{"compound": "Al₂ScLaO₆", "space_group": "R32", "method": "DFT-PBEsol", "formation energy [eV/atom]": -3.33}
{"compound": "ZnGd3O", "space_group": "R-3m", "system": "on the lattice of MgGd3O", "method": "hybrid DFT (HSE06)", "calculated band gap [eV]": 0.00}
{"compound": "PbAlTi₆", "space_group": "P6̄m2", "method": "DFT (r2SCAN)", "formation energy [eV/atom]": -0.20}
{"compound": "C₁₈H₄Br₄N₄S₄", "space_group": "P1̄", "method": "r²SCAN+D3(BJ)", "formation energy [eV/atom]": 0.07}
{"compound": "NiCo₆Fe₂Sc₃", "space_group": "R3̄m", "method": "DFT-PBEsol", "volume [Å³/atom]": 12.7}
{"compound": "ZrNb₂Se₆", "space_group": "C2/m", "method": "rev-vdW-DF2", "density of states within about 0.2 eV of the Fermi level [states/eV per atom]": 0.566}
{"compound": "C₂H₁₀N₂OTe₃W", "space_group": "P2₁/c", "method": "rVV10", "elastic Debye temperature [K]": 186.6}
{"compound": "Al₂Ni₄TiSc", "space_group": "P6̄m2", "method": "DFT (r2SCAN)", "volume [Å³/atom]": 13.7}
{"compound": "Ba2LaSbO6", "space_group": "Fm-3m", "system": "on the lattice of Ba2TbSbO6", "method": "HSE06+BSE", "refractive index at 589 nm with excitons": 2.062}
{"compound": "famatinite Cu₃SbS₄", "method": "r²SCAN-L", "density of states within about 0.2 eV of the Fermi level [states/eV per atom]": 0.188}
{"compound": "Hf3In2", "space_group": "R-3m", "system": "at 1 GPa", "method": "DFT (r2SCAN)", "density of states within about 0.2 eV of the Fermi level [states/eV per atom]": 0.875}
{"compound": "CH7P7O4", "space_group": "Pc", "method": "HSE06+D3", "lattice constant a [Å]": 3.755, "lattice constant b [Å]": 8.754, "lattice constant c [Å]": 17.23, "density [g/cm³]": 1.774, "mean distance to the nearest neighbour [Å]": 1.480, "β of the conventional cell [°]": 97.48}